H loss from cyclo[CCHCHCH(O)CHCH]* to the surface, giving cyclo[CCCHCH(O)CHCH]* + H*, on Mo(110); r2SCAN+rVV10//rev-vdW-DF2 (remark: not checked against measurements); reaction energy relative to isolated adsorbed species, without coadsorbate interactions -0.67 eV
reaction Al(Me-amd)(CH3)2* → Al(CH3)2* + Me-amd* on Ru(0001), Me-amd: N,N'-dimethylacetamidinate; optB88-vdW//rev-vdW-DF2 (remark: this method puts whole depositions too far uphill; a bond is so stretched that an adsorbate may be little more than its pieces); reaction energy relative to isolated adsorbed species, without coadsorbate interactions 0.11 eV
amorphous Si3N4 with 4.3 NH2 and 4.3 NH per 100 Å² of surface, reaction AsH3 → AsH2* + H* (with the H going to the surface's N, opening one of the surface's Si-N bonds), 1.16 nm² cell; r2SCAN+rVV10 (remark: not checked against measurements; its edge-sharing tetrahedra may be unusually reactive; one patch of a glass that a learned potential made; the slab has a lower form); reaction energy with the products still adsorbed, referenced to the separated reactants -0.15 eV
clean TiN(100) surface, reaction [C4H9S]* + SiH2I2 → I* + [C4H9S]SiH2I at a full inhibitor layer of butanethiol (bound by BuSH → C4H9S* + ½ H2; 5.6 per nm²), 1.78 nm² cell; optB88-vdW//r2SCAN+rVV10 (remark: not checked against measurements; other bonds change too; the reference layer relaxed to a lower form); reaction energy with the products still adsorbed, referenced to the separated reactants -0.02 eV; overall reaction energy, separated reactants to separated products 0.76 eV
clean Cu(111), reaction [CH3S]* + Ru(EtCp)2 → EtCp* + [CH3S]Ru(EtCp) (Ru(EtCp)2 = bis(ethylcyclopentadienyl)ruthenium) at a full inhibitor layer of methanethiol (bound by MeSH → CH3S* + ½ H2; 6.1 per nm²), less one molecule per cell,, 1.48 nm² cell; optB88-vdW//r2SCAN+rVV10 (remark: not checked against measurements); overall reaction energy, separated reactants to separated products 2.61 eV
amorphous SiO2 surface bearing 4.1 OH groups per nm², reaction [C5H15N2Si]* + Ru(tmm)(CO)3 → [C5H15N2Si]Ru(tmm)(CO)2* + CO (Ru(tmm)(CO)3 = tricarbonyl(trimethylenemethane)ruthenium) at a full inhibitor layer of tris(dimethylamino)(methyl)silane (bound by SiMe(NMe2)3 + H* → SiC5H15N2* + C2H7N; 1.4 per nm²), less one molecule per cell,, 1.45 nm² cell; rev-vdW-DF2//r2SCAN+rVV10 (remark: not checked against measurements; one patch of a glass that a learned potential made; the slab has a lower form); reaction energy with the products still adsorbed, referenced to the separated reactants 0.90 eV; overall reaction energy, separated reactants to separated products 1.14 eV
monoclinic HfO2(001) after amination, with 3.8 bridging NH2 and 3.8 bridging OH per nm², etch step *Hf + *OH + HF(g) + HF(g) → *Hf-F + HF(g) + H2O(g) (HF turning OH into H2O, with a second HF as the proton's relay), 1.06 nm² cell; RPBE//r2SCAN+rVV10 (remark: not checked against measurements; other bonds change too; the surface is metastable, as it has a lower form); overall reaction energy, separated reactants to separated products -0.50 eV; ΔE from separated reactants to adsorbed products, prior to desorption -1.16 eV; energy to desorb both gaseous products 0.66 eV
amorphous Al2O3 surface bearing 7.2 OH groups per nm², reaction Mo(cht)(CO)3 → Mo(cht)(CO)2* + CO (Mo(cht)(CO)3 = tricarbonyl(cycloheptatriene)molybdenum), 1.11 nm² cell; r2SCAN+rVV10 (remark: not checked against measurements; one patch of a glass that a learned potential made; the slab has a lower form); reaction energy with the products still adsorbed, referenced to the separated reactants -0.30 eV; overall reaction energy, separated reactants to separated products -0.01 eV; E_des of the gaseous product 0.29 eV
bond cleavage in adsorbed SiCl3OC(CH3)(CHC(CH3)(O)) yielding the adsorbates SiCl2OC(CH3)(CHC(CH3)(O)) and Cl on the Si-terminated (011) facet of the MnP-type phase of RhSi (cell edges b < a < c); r2SCAN+rVV10//rev-vdW-DF2 (remark: not checked against measurements; a lower, chelated state may have been missed); reaction energy relative to isolated adsorbed species, without coadsorbate interactions -1.37 eV
CH2OH* → CH2* + OH* on Co(0001); RPBE//rev-vdW-DF2 (remark: not checked against measurements); reaction energy relative to isolated adsorbed species, without coadsorbate interactions -0.72 eV
Si(100)-2×1 fully covered by H–Si–Si–OH dimers with the same orientation along the row, reaction O-H* + Ru(EtCp)2 → O-Ru(EtCp)* + EtCpH (Ru(EtCp)2 = bis(ethylcyclopentadienyl)ruthenium) at a full inhibitor layer of (dimethylamino)trimethylsilane (bound by SiMe3(NMe2) + H* → SiC3H9* + C2H7N; 3.4 per nm²), less one molecule per cell,, 1.18 nm² cell; rev-vdW-DF2//r2SCAN+rVV10 (remark: not checked against measurements; the separated products may be too high); overall reaction energy, separated reactants to separated products 2.01 eV
CH3N(C)CH2CN(CH3)CH3* + O* → CH3N(C)CH2CN(CH2)CH3* + OH* on Ni(111); rev-vdW-DF2 (remark: not checked against measurements); reaction energy relative to isolated adsorbed species, without coadsorbate interactions 0.14 eV
Ir–H bond cleavage in adsorbed IrH on Ir(111), leaving Ir* and H*; r2SCAN+rVV10//rev-vdW-DF2 (remark: this method puts whole depositions too far uphill); reaction energy relative to isolated adsorbed species, without coadsorbate interactions 0.08 eV
reaction Zn(hfac)* → Zn* + hfac* on Rh(111), hfac: hexafluoroacetylacetonate; RPBE//rev-vdW-DF2 (remark: this method puts whole depositions too far uphill); reaction energy relative to isolated adsorbed species, without coadsorbate interactions 0.03 eV